Simulation summary

Q: What does LAK on r2SCAN geometries give for an O atom (bonded to 3 In and 1 Ga at 1.89 to 2.37 Å) in amorphous In-Ga-Zn oxide (In:Ga:Zn = 3:2:1) (defect-free, quenched sample 7) (remark: such values missed their lab check; a learned potential made the glass)?
A: The C_Q (e²qQ/h) of ¹⁷O is 3.44 MHz.

Q: What does r²SCAN give for an O atom (bonded to 1 In, 1 Ga and 1 Zn; 2.73 Å from the defect) at an O vacancy (charge 0; the missing O was bonded to 3 In; nearest metals In at 1.4 Å, In at 2.1 Å, In at 2.2 Å, Ga at 3.1 Å and Zn at 3.3 Å) in In-Ga-Zn oxide (amorphous, 2:3:1 metal atomic ratio) (remark: such values missed their lab check; a learned potential made the glass)?
A: The C_Q (e²qQ/h) of ¹⁷O is 5.37 MHz and the EFG asymmetry parameter η is 0.43.

Q: What does HSE06 on r2SCAN geometries give for an O atom (bonded to 3 In and 1 Zn; 3.07 Å from the defect) at interstitial H (charge -1; as H on metal; nearest metals Zn at 1.7 Å, In at 1.9 Å, In at 3.1 Å, Zn at 3.2 Å and In at 3.2 Å) in In-Ga-Zn oxide (amorphous, 4:1:1 metal atomic ratio) (remark: such values missed their lab check; a learned potential made the glass; usually not the lowest form at this charge)?
A: The C_Q (e²qQ/h) of ¹⁷O is -2.99 MHz.

Q: What does r²SCAN give for an O atom (bonded to 2 In and 1 Zn; 2.77 Å from the defect) at an O vacancy with one H 2.8 Å away (charge -1; as H on metal; the missing O was bonded to 2 In, 1 Ga and 1 Zn; the metals nearest to the vacant site are In at 1.5 Å, In at 2.1 Å, Zn at 2.2 Å, Ga at 2.2 Å and Ga at 3.4 Å) in amorphous In-Ga-Zn oxide (In:Ga:Zn = 3:1:2) (remark: such values missed their lab check; a learned potential made the glass; metals trap two of the electrons, and in HSE06 such forms are almost never as stable as charge +1)?
A: The C_Q (e²qQ/h) of ¹⁷O is 3.54 MHz and the EFG asymmetry parameter η is 0.84.

Task: estimate the LAK on r2SCAN geometries result for an O atom (bonded to 3 In and 1 Zn at 2.07 to 2.14 Å) in amorphous oxide of In and Zn in the atomic ratio 2:1 (quenched, defect-free, sample ID 6) (remark: such values missed their lab check; a learned potential made the glass).
Answer: C_Q (e²qQ/h) of ¹⁷O 3.00 MHz

Task: estimate the LAK on r2SCAN geometries result for an O atom (bonded to 3 In and 1 Ga at 1.98 to 2.14 Å) in amorphous oxide of In and Ga in the atomic ratio 2:1 (quenched, defect-free, sample ID 8) (remark: such values missed their lab check; a learned potential made the glass).
Answer: C_Q (e²qQ/h) of ¹⁷O 1.76 MHz

Q: What does LAK on r2SCAN geometries give for an O atom (bonded to 3 Ga at 1.84 to 1.96 Å) in amorphous Ga-Zn oxide (Ga:Zn = 1:2) (defect-free, quenched sample 4) (remark: such values missed their lab check; a learned potential made the glass)?
A: The C_Q (e²qQ/h) of ¹⁷O is 3.65 MHz.

Task: estimate the LAK on r2SCAN geometries result for an O atom (bonded to 2 In and 2 Zn; 3.95 Å from the defect) at an O vacancy (charge +2; the missing O was bonded to 3 In and 1 Zn; nearest metals In at 2.0 Å, Zn at 2.2 Å, In at 2.4 Å, In at 2.5 Å and In at 3.5 Å) in amorphous oxide of In and Zn in the atomic ratio 1:1 (remark: such values missed their lab check; a learned potential made the glass).
Answer: C_Q (e²qQ/h) of ¹⁷O 3.17 MHz

Q: What does HSE06 on r2SCAN geometries give for an O atom (bonded to 2 Ga and 1 Zn; 2.93 Å from the defect) at two interstitial H from a split H2 (charge 0; as one H on metal and a hydroxyl; the metals nearest to either H are Ga at 1.6 Å, Ga at 2.4 Å, Ga at 2.5 Å, Zn at 2.8 Å and Ga at 3.0 Å) in amorphous Ga-Zn oxide (Ga:Zn = 5:1) (remark: such values missed their lab check; a learned potential made the glass)?
A: The C_Q (e²qQ/h) of ¹⁷O is 4.46 MHz.

Q: What does r²SCAN give for an O atom (bonded to 1 In and 3 Zn; 2.96 Å from the defect) at an O vacancy holding one H (charge +1; as H on metal; the missing O was bonded to 1 In and 2 Zn; nearest metals Zn at 1.9 Å, Zn at 2.0 Å, In at 2.3 Å, Zn at 2.8 Å and Zn at 3.1 Å) in In-Ga-Zn oxide (amorphous, 5:1:6 metal atomic ratio) (remark: such values missed their lab check; a learned potential made the glass; includes a lasting rearrangement of the glass)?
A: The C_Q (e²qQ/h) of ¹⁷O is -1.94 MHz and the EFG asymmetry parameter η is 0.71.

Task: estimate the LAK on r2SCAN geometries result for an O atom (bonded to 2 Ga; 3.48 Å from the defect) at an O vacancy (charge +2; the missing O was bonded to 3 Ga; nearest metals Ga at 1.7 Å, Ga at 1.9 Å, Ga at 2.5 Å, Ga at 3.3 Å and Zn at 3.3 Å) in amorphous oxide of Ga and Zn in the atomic ratio 2:1 (remark: such values missed their lab check; a learned potential made the glass; includes a lasting rearrangement of the glass).
Answer: C_Q (e²qQ/h) of ¹⁷O -5.24 MHz

Task: estimate the LAK on r2SCAN geometries result for an O atom (bonded to 2 In, 1 Ga and 1 Zn; 3.59 Å from the defect) at interstitial H (charge -1; as a hydroxyl; nearest metals Zn at 2.5 Å, Zn at 2.6 Å, Zn at 2.6 Å, Zn at 2.6 Å and In at 2.7 Å) in amorphous In-Ga-Zn oxide (In:Ga:Zn = 1:1:2) (remark: such values missed their lab check; a learned potential made the glass; it may ionize in a larger cell; metals trap two of the electrons, and in HSE06 such forms are almost never as stable as charge +1; includes a lasting rearrangement of the glass).
Answer: C_Q (e²qQ/h) of ¹⁷O 2.59 MHz

Task: estimate the HSE06 on r2SCAN geometries result for an O atom (bonded to 4 Zn; 3.78 Å from the defect) at an O vacancy (charge +2; the missing O was bonded to 3 In and 1 Zn; nearest metals In at 2.3 Å, In at 2.4 Å, In at 2.7 Å, Zn at 2.8 Å and Zn at 3.2 Å) in amorphous In-Zn oxide (In:Zn = 1:5) (remark: such values missed their lab check; a learned potential made the glass).
Answer: C_Q (e²qQ/h) of ¹⁷O 1.34 MHz

Task: estimate the HSE06 on r2SCAN geometries result for an O atom (bonded to 2 Ga and 1 Zn; 3.09 Å from the defect) at an O vacancy holding one H (charge +1; as H on metal; the missing O was bonded to 1 In, 1 Ga and 1 Zn; nearest metals Ga at 1.9 Å, In at 2.2 Å, Zn at 2.2 Å, Ga at 3.4 Å and Ga at 3.6 Å) in In-Ga-Zn oxide (amorphous, 1:4:1 metal atomic ratio) (remark: such values missed their lab check; a learned potential made the glass).
Answer: C_Q (e²qQ/h) of ¹⁷O 6.13 MHz

Q: What does HSE06 on r2SCAN geometries give for an O atom (bonded to 1 In and 2 Ga; 2.83 Å from the defect) at interstitial H (charge +1; as a hydroxyl; nearest metals Ga at 2.4 Å, In at 2.6 Å, In at 2.7 Å, In at 2.9 Å and Ga at 3.1 Å) in amorphous oxide of In and Ga in the atomic ratio 1:2 (remark: such values missed their lab check; a learned potential made the glass; the sign means little, as η is near 1)?
A: The C_Q (e²qQ/h) of ¹⁷O is -4.74 MHz.

Q: What does r2SCAN with semicore states give for an O atom (bonded to 1 In, 1 Ga and 1 Zn at 1.81 to 2.19 Å) in In-Ga-Zn oxide (amorphous, 1:2:1 metal atomic ratio) (quenched, defect-free, sample ID 7) (remark: such values missed their lab check; a learned potential made the glass)?
A: The C_Q (e²qQ/h) of ¹⁷O is 5.24 MHz.